Calculations on anatase TiO2(101) after O-to-Br exchange of 0.9 O atoms/nm² (2 Br per O removed), starting from the clean surface (A = 1.16 nm² per surface cell) with r2SCAN+rVV10 (remark: from a provisional projection) yield a mean Br-Ti ICOHP (added Br bonded to 2 Ti) of -2.57 eV and a mean Br-Ti bond order ICOBI (added Br bonded to 2 Ti) of 0.53.